Al2Ti6O in P-3m1, No. 164, at 3 GPa by LAK → volume 15.1 Å³ per atom